First-principles data

DFT (r2SCAN) predicts that Sr4Ti3O10 (space group I4/mmm) has a volume of 12.7 A^3/atom.
DFT (r2SCAN) predicts that MoRb2OCl5 (space group I4mm, no. 107) (ε_biax = -1% in the (110) plane) has a volume of 27.0 A^3/atom.
hybrid DFT (HSE06) gives VInCd2As4 (space group I-4, no. 82) ((001) in-plane biaxial strain of +1.5%, no out-of-plane cell relaxation) (remark: doubtful: the k-points may have missed a band edge, or a crossing of bands) a calculated direct gap Eg,dir of 0.945 eV.
DFT (r2SCAN) gives Ni3Pt2B2 (space group C2/m, no. 12) (under 3 GPa pressure) a density of states N(E) averaged over approximately EF ± 0.2 eV of 0.448 states/eV per atom.